{"compound": "clean RuAl(110) surface", "system": "surface Ru atom (bonded to H, 6 Al and 4 Ru, and to Si of the adsorbate; 0.1 Å above the adsorbate-free surface's top heavy atom) beside reacted SiHCl3 (split into Cl2Si (on Ru), H (on Ru) and Cl (on Al and Ru)), coverage 1.00 per nm²", "method": "PBEsol ΔSCF on r2SCAN+rVV10 geometries", "remark": "its lab check passed, but had no case like this; other products may be lower", "EB(Ru 3d5/2) − EB(substrate Ru 3d5/2) [eV]": 0.24}